Calculated properties

Cd3SeTe2 in P-3m1 by PBEsol (remark: without LO-TO splitting) -> highest zone-center phonon frequency 136 cm⁻¹